Simulation summary

formula & space group & case & method & result \\
\hline
Cu3Al5 & Pmm2 & - & SCAN & D(E) averaged from about 0.4 eV below to about 0.4 eV above E$_{F}$ 0.313 states/eV per atom \\
TiPtSi & F-43m, no. 216 & - & GGA-PBE & lattice parameter a 5.902 Å \\
BaAg$_{2}$SnSe$_{4}$ & I222, no. 23 & (010) facet, slab thickness = 11.1 Å & AM05 & valence band maximum below the vacuum level 4.95 eV \\
Au9HgSn2 & C2 & (100) surface, 8.7 Å film & PET-OMat-S (machine-learned potential) & surface energy 0.41 J m-2 \\